Calculated properties

AM05 predicts that Ti$_6$CuRu$_2$Zn$_3$ (#65) (remark: doubtful: it includes the strain energy of another functional's geometry) has an alloy formation enthalpy from the P4/mmm parent compounds Ti$_2$RuZn and Ti$_2$CuZn of -4.086 meV atom⁻¹.